Simulation summary

[DFT (PBEsol)] orthorhombic Co3Fe2Mn3 in Pmm2, #25 (remark: doubtful): formation energy per atom = -0.03 eV/atom
[r2SCAN meta-GGA] rhombohedral Cu3W3MoYO12 in R-3, #148: formation energy per atom = -1.86 eV/atom
[HSE06 hybrid DFT] orthorhombic ordered Si1.5Ge0.5C in Cmc21, #36: formation energy per atom = 0.07 eV/atom
[r2SCAN meta-GGA] orthorhombic Sc2SbBi in Pbcm, #57, Se(Bi) center, substituted fraction x = 1/8: N(E) within ~0.4 eV of EF = 0.293 states/eV per atom